At the GGA-PBEsol level, a neutral Ba vacancy in monoclinic BaTiV₂O₈ in C2/m (48-atom host supercell, chemical potentials taken from the elemental phases) (remark: doubtful: the cell isn't fully relaxed) shows a formation energy of 10.78 eV. At the PET-OMAD-S (machine-learned potential) level, neutral antisite As on the P sublattice (site 2 of 2) in monoclinic In₂PAs in Cc (32-atom host supercell, chemical potentials taken from the elemental phases) shows a formation energy of 0.02 eV. According to GGA-PBEsol, a neutral In vacancy (site 3 of 4) in monoclinic In₄S₃Se₃ in Cm (30-atom host supercell, chemical potentials taken from the elemental phases) has a formation energy of 3.64 eV. According to PET-OMAD-S (machine-learned potential), a neutral Hf vacancy in tetragonal HfZrMoRh in P4mm (32-atom host supercell, chemical potentials taken from the elemental phases) has a formation energy of 4.24 eV. At the DFT-LDA level, neutral antisite Ti on the Ru sublattice in tetragonal Ti₃Ru₂Cu in P4/mmm (24-atom host supercell, chemical potentials taken from the elemental phases) (remark: doubtful: it includes the strain energy of another functional's geometry) shows a formation energy of 1.66 eV. According to GGA-PBEsol, a neutral Cu vacancy (10-fold site) in Ba2Cu3BiO6 in P4/mmm (48-atom cell, from the pure elements) has a formation energy of 1.68 eV. According to r²SCAN, neutral antisite Rh on the Cu sublattice in tetragonal Rh₂CuSi in P4/mmm (32-atom host supercell, chemical potentials taken from the elemental phases) has a formation energy of 1.24 eV. At the MS1 level, a neutral Pt vacancy (site 1 of 3) in trigonal TiPt₃Si₆ in P3m1 (30-atom host supercell, chemical potentials taken from the elemental phases) (remark: doubtful: it includes the strain energy of another functional's geometry) shows a formation energy of 2.40 eV. According to r2SCAN+rVV10, a neutral Mn vacancy in orthorhombic MnNiGe (24-atom host supercell, chemical potentials taken from the elemental phases) (remark: doubtful: it includes the strain energy of another functional's geometry) has a formation energy of 1.53 eV. At the MACE-MPA-0+D3(BJ) (machine-learned potential) level, a neutral Cl vacancy in trigonal CaH₁₂O₆Cl₂ in P321 (42-atom host supercell, chemical potentials taken from the elemental phases) shows a formation energy of 2.32 eV. According to vdW-DF3-opt2, neutral antisite Zn on the Sc sublattice in tetragonal Sr₂ScPt₄Zn₃ in P4̄m2 (40-atom host supercell, chemical potentials taken from the elemental phases) (remark: doubtful: it includes the strain energy of another functional's geometry) has a formation energy of 0.92 eV. According to BEEF-vdW, neutral antisite In on the Sb sublattice (site 3 of 5) in triclinic In₂Al₄PSb₅ in P1 (24-atom host supercell, chemical potentials taken from the elemental phases) (remark: doubtful: it includes the strain energy of another functional's geometry) has a formation energy of 1.94 eV. According to PBEsol+D3(BJ), neutral antisite Bi on the Br sublattice in trigonal CsSrBiBr₆ in P312 (27-atom host supercell, chemical potentials taken from the elemental phases) (remark: doubtful: it includes the strain energy of another functional's geometry) has a formation energy of 4.11 eV. At the TM level, a neutral H interstitial defect in rhombohedral Ta₄VCrC₄ in R3̄m (40-atom host supercell, chemical potentials taken from the elemental phases) (remark: doubtful: it includes the strain energy of another functional's geometry) shows a formation energy of -0.10 eV. According to HSE, neutral antisite Ge on the C sublattice (site 1 of 4) in trigonal Ge₇SiC₄ in P3m1 (36-atom host supercell, chemical potentials taken from the elemental phases) (remark: doubtful: it includes the strain energy of another functional's geometry) has a formation energy of -0.78 eV. At the r²SCAN level, a neutral O vacancy (site 2 of 3) in monoclinic barium metavanadate in C2/m (27-atom host supercell, chemical potentials taken from the elemental phases) (remark: doubtful: it includes the strain energy of another functional's geometry) shows a formation energy of 4.38 eV. According to rSCAN, neutral antisite Ge on the Si sublattice in tetragonal MoGeSi in P4/nmm (24-atom host supercell, chemical potentials taken from the elemental phases) (remark: doubtful: it includes the strain energy of another functional's geometry) has a formation energy of 0.77 eV. According to HSE, a neutral Al interstitial in Mg14CuAl in P-6m2 (48-atom cell, from the pure elements) (remark: doubtful: it includes the strain energy of another functional's geometry) has a formation energy of 0.61 eV. According to PET-MAD-S 1.6 (machine-learned potential), a neutral Pd vacancy (next to 8 Pt and 4 Ru) in tetragonal RuPt₄Pd₃ in I4/mmm (32-atom host supercell, chemical potentials taken from the elemental phases) has a formation energy of 0.75 eV. According to r2SCAN+rVV10, a neutral native Ti interstitial in trigonal dititanium nitride in P3̄m1 (27-atom host supercell, N-rich regime) has a formation energy of 7.23 eV. According to r²SCAN, a neutral Ca vacancy in Ca2YAu3 in Cmmm (24-atom cell, from the pure elements) has a formation energy of 1.57 eV. At the MACE-MPA-0 (machine-learned potential) level, a neutral Mn vacancy (site 2 of 2) in Mn2Fe2Co2GaAl in P-4m2 (32-atom cell, from the pure elements) shows a formation energy of 2.25 eV. According to r2SCAN+rVV10, a neutral He interstitial in Mg2TiSiN4 in Pmn21 (32-atom cell, from the pure elements) has a formation energy of 1.35 eV. At the PET-MAD-S 1.6 (machine-learned potential) level, a neutral native Si interstitial in tetragonal Y₂Ir₄GeSi₃ in P4̄m2 (30-atom host supercell, chemical potentials taken from the elemental phases) shows a formation energy of 2.03 eV.